First-principles data

formula  symmetry  method  result
trigonal sodium thallium zinc fluoride NaTl$_{3}$Zn$_{2}$F$_{8}$  P$\bar{3}$m1  DFT-r2SCAN  nearest neighbours (Zn–F) 1.87 Å; nearest neighbours (Na–F) 2.27 Å; nearest neighbours (Tl–F) 2.46 Å
ScMg  P4/nmm  DFT-r2SCAN  nearest neighbours (Mg–Mg) 3.13 Å; nearest neighbours (Sc–Sc) 3.22 Å
monoclinic Sr$_{2}$In$_{3}$Ga intermetallic  Cm  DFT-r2SCAN  nearest neighbours (In–Ga) 2.80 Å; nearest neighbours (Sr–In) 3.39 Å
monoclinic sodium thallium plutonium bromide Na$_{2}$TlPuBr$_{8}$  P2/m  r2SCAN+rVV10  nearest neighbours (Tl–Br) 2.67 Å; nearest neighbours (Pu–Br) 2.80 Å; nearest neighbours (Na–Br) 2.86 Å
Ca5SnTe6  C2/m  r2SCAN+rVV10  nearest neighbours (Ca–Te) 3.17 Å; nearest neighbours (Sn–Te) 3.18 Å
Fe3Pt  I4/mmm  DFT-r2SCAN  nearest neighbours (Fe–Fe) 2.56 Å; nearest neighbours (Fe–Pt) 2.56 Å
tetragonal calcium copper gold phosphide CaCuAuP  P4/nmm  DFT-r2SCAN  nearest neighbours (Cu–P) 2.37 Å; nearest neighbours (Au–Au) 2.72 Å; nearest neighbours (Ca–P) 2.94 Å
LaPt2Cu3  Cmmm  DFT-r2SCAN  nearest neighbours (Cu–Cu) 2.45 Å; nearest neighbours (Pt–Cu) 2.59 Å; nearest neighbours (La–Cu) 3.01 Å
orthorhombic lithium yttrium manganese sulfide LiY$_{2}$MnS$_{5}$  Cmc2$_{1}$  DFT-r2SCAN  nearest neighbours (Mn–S) 2.33 Å; nearest neighbours (Li–S) 2.36 Å; nearest neighbours (Y–S) 2.77 Å
monoclinic MnCo intermetallic  Cm  DFT-r2SCAN  nearest neighbours (Co–Co) 2.43 Å; nearest neighbours (Mn–Co) 2.48 Å
monoclinic manganese rhodium sulfide Mn$_{2}$RhS$_{4}$  C2/m  DFT-r2SCAN  nearest neighbours (Mn–S) 2.36 Å; nearest neighbours (Rh–S) 2.39 Å
orthorhombic Ca$_{3}$Pt$_{2}$Ag intermetallic  Cmmm  DFT-r2SCAN  nearest neighbours (Ca–Pt) 2.97 Å; nearest neighbours (Ca–Ag) 3.06 Å
Cu3TeS2  C2/m  DFT-r2SCAN  nearest neighbours (Cu–S) 2.22 Å; nearest neighbours (Cu–Te) 2.57 Å
ScMn6P4  P-6m2  DFT-r2SCAN  nearest neighbours (Mn–P) 2.31 Å; nearest neighbours (Sc–P) 2.75 Å
In2WO6  Pnnm  DFT-r2SCAN  nearest neighbours (W–O) 1.88 Å; nearest neighbours (In–O) 2.09 Å
orthorhombic cesium potassium ruthenium oxide CsK$_{5}$Ru$_{2}$O$_{9}$  Pnma  DFT-r2SCAN  nearest neighbours (Ru–O) 1.76 Å; nearest neighbours (K–O) 2.63 Å; nearest neighbours (Cs–O) 2.94 Å
monoclinic MnAu$_{6}$Al$_{2}$ intermetallic  C2/m  DFT-r2SCAN  nearest neighbours (Au–Al) 2.59 Å; nearest neighbours (Mn–Au) 2.75 Å
tetragonal Mn$_{3}$Pd$_{4}$Sn intermetallic  I4/mmm  DFT-r2SCAN  nearest neighbours (Mn–Pd) 2.72 Å; nearest neighbours (Pd–Sn) 2.79 Å
rhombohedral Mg$_{4}$Rh$_{2}$AgAu intermetallic  R$\bar{3}$m  DFT-r2SCAN  nearest neighbours (Mg–Au) 2.74 Å; nearest neighbours (Mg–Rh) 2.74 Å; nearest neighbours (Mg–Ag) 2.75 Å
UK₃Rb₂S₆  C2/m  r2SCAN+rVV10  nearest neighbours (U–S) 2.55 Å; nearest neighbours (K–S) 3.08 Å; nearest neighbours (Rb–S) 3.25 Å
monoclinic BaAg$_{2}$SiTeSe$_{3}$  Cm  r2SCAN+rVV10  nearest neighbours (Si–Se) 2.27 Å; nearest neighbours (Si–Te) 2.51 Å; nearest neighbours (Ag–Se) 2.67 Å; nearest neighbours (Ba–Se) 3.39 Å
rhombohedral Y$_{2}$Mg$_{7}$ intermetallic  R$\bar{3}$m  DFT-r2SCAN  nearest neighbours (Mg–Mg) 2.96 Å; nearest neighbours (Y–Mg) 3.46 Å
orthorhombic Ba$_{2}$PN$_{3}$  Cmce  DFT-r2SCAN  nearest neighbours (P–N) 1.62 Å; nearest neighbours (Ba–N) 2.69 Å
cubic FeCo intermetallic  Fd$\bar{3}$m  DFT-r2SCAN  nearest neighbours (Co–Co) 2.45 Å; nearest neighbours (Fe–Fe) 2.45 Å